Computed values

At the GGA-PBEsol level, K2CaPbO4 (P2/m) (remark: without LO-TO splitting) shows a highest Γ-point phonon frequency of 455 cm^-1.
According to GGA-PBEsol, Ti2S (P63/mmc) (with the lattice vectors of Hf2S) (remark: without LO-TO splitting) has a highest Γ-point phonon frequency of 244 cm^-1.